Computed values

Calculations on C2/m TaSb2(20-1) on R-3c Ga2O3(01-12) with r²SCAN+rVV10 yield a shortest film–substrate distance of 2.06 Å and a dipole-induced potential shift at the interface of 0.26 eV.

With r²SCAN+rVV10, we obtain for tetragonal MoSi₂ (001) grown on tetragonal Cu₂CdSiTe₄ (001) a shortest film–substrate distance of 2.47 Å and a dipole-induced potential shift at the interface of 0.54 eV.

With r²SCAN+rVV10, we obtain for B2 TmTl (100) grown on sulvanite-type Cu₃VSe₄ (100) a shortest film–substrate distance of 2.68 Å and a dipole-induced potential shift at the interface of -1.14 eV.

Calculations on tetragonal SrGa₄ (101) grown on orthorhombic Al₄CO₄ (010) with r²SCAN+rVV10 yield a shortest film–substrate distance of 1.92 Å and a dipole-induced potential shift at the interface of 0.00 eV.

Calculations on tetragonal ZrSiSe (001) grown on tetragonal CdSnAs₂ (110) with r²SCAN+rVV10 yield a shortest film–substrate distance of 3.30 Å and a dipole-induced potential shift at the interface of 0.09 eV.

With r²SCAN+rVV10, we obtain for orthorhombic FeB (210) grown on B1 LiF (100) a shortest film–substrate distance of 2.71 Å and a dipole-induced potential shift at the interface of 0.83 eV.

With r²SCAN+rVV10, we obtain for tetragonal HfSiS (001) grown on cubic Bi₄Si₃O₁₂ (100) a shortest film–substrate distance of 1.98 Å.

Calculations on Fm-3m Pt(111) on R-3 ZnSnF6(01-12) with r²SCAN+rVV10 yield a shortest film–substrate distance of 2.45 Å and a dipole-induced potential shift at the interface of -0.17 eV.